a trigonal SrAl$_{2}$Si$_{2}$(11-20) slab (P-3m1, trigonal) (10.4 Å thick) was studied in PET-OMAD-S (machine-learned potential), where its surface energy equals 0.91 J/m2.

Within PBEsol, a rock salt NaF(001) slab (4.7 Å thick) is found to have a surface energy of 0.32 J/m2.

Within vdW-DF-cx, a monoclinic Pt$_{2}$Ni$_{3}$(001) slab (C2/m, monoclinic) (4.2 Å thick) (remark: doubtful: it includes the strain energy of another functional's geometry) is found to have a surface energy of 2.97 J/m2.

Within PET-MAD-S 1.6+D3(BJ) (machine-learned potential), a monoclinic Cd$_{5}$HgS$_{6}$(010) slab (Cm, monoclinic) (18.9 Å thick) is found to have a surface energy of 0.58 J/m2.